Computed values

Task: estimate the rev-vdW-DF2 result for Sn2SeTe (space group P4mm).
Answer: heat of formation 0.08 eV per atom

Task: estimate the SevenNet-0 (machine-learned potential) result for AlTaO4 (space group P2/c).
Answer: heat of formation -2.95 eV per atom

Q: What does GGA-PBE give for Pb7S4Se3 (space group R3m)?
A: The heat of formation is -0.56 eV per atom.

Task: estimate the LAK result for MnFePtCo5 (space group Pmmm) (remark: doubtful: it includes the strain energy of another functional's geometry).
Answer: heat of formation -0.13 eV per atom

Q: What does PBE+SOC give for In4Ga2Sb3As3 (space group Cm) (remark: doubtful: it includes the strain energy of another functional's geometry)?
A: The heat of formation is -0.16 eV per atom.

Task: estimate the GGA-PBEsol result for W2V2Ge3Si5 (space group Pm).
Answer: heat of formation -0.34 eV per atom

Task: estimate the GGA-PBE result for Mn2Au3Ni3 (space group P-4m2).
Answer: heat of formation -0.07 eV per atom

Q: What does r²SCAN give for Cu6GaBi (space group Pmm2)?
A: The heat of formation is 0.09 eV per atom.

Q: What does GGA-PBEsol give for 6H-SiC (space group P63mc)?
A: The heat of formation is -0.27 eV per atom.
As measured, it has a formation enthalpy of -65.2 kJ/mol (6H, 298 K).

Task: estimate the r²SCAN result for AgPSe2 (space group C2/m).
Answer: heat of formation -0.05 eV per atom

Q: What does GGA-PBE give for MnFe3 (space group P-6m2)?
A: The heat of formation is 0.11 eV per atom.

Task: estimate the GGA-PBE result for Ba2CuS3 (space group P-6).
Answer: heat of formation -1.10 eV per atom

Q: What does WC give for W2CoPt (space group Pmm2) (remark: doubtful: it includes the strain energy of another functional's geometry)?
A: The heat of formation is -0.09 eV per atom.

Task: estimate the AM05 result for MoAl5 (space group P6322).
Answer: heat of formation -0.24 eV per atom

Q: What does AM05 give for CaCuO2 (space group P4/mmm)?
A: The heat of formation is -1.89 eV per atom.

Q: What does PET-OMAD-S (machine-learned potential) give for PtPdGeSi (space group Cm)?
A: The heat of formation is -0.60 eV per atom.

Q: What does GGA-PBEsol give for ordered BaZr0.5Ti0.5O3 (space group Amm2)?
A: The heat of formation is -3.30 eV per atom.

Q: What does GGA-PBE give for AgNi5Sn2 (space group Pm)?
A: The heat of formation is 0.04 eV per atom.

Task: estimate the PBEsol+D3 result for ZnSnO3 (space group R32).
Answer: heat of formation -1.76 eV per atom

Task: estimate the GGA-PBEsol result for Cu6SnGa (space group Pmm2).
Answer: heat of formation -0.06 eV per atom

Task: estimate the rev-vdW-DF2 result for ordered PbZrSe1.5Te1.5 (space group Amm2).
Answer: heat of formation -0.69 eV per atom

Q: What does GGA-PBE give for Mg2Dy3CrS8 (space group R-3m)?
A: The heat of formation is -1.88 eV per atom.

Task: estimate the GGA-PBE result for TaMoC2 (space group P-6m2).
Answer: heat of formation -0.23 eV per atom

Task: estimate the GGA-PBE result for IrCuAl6 (space group P-6m2).
Answer: heat of formation -0.29 eV per atom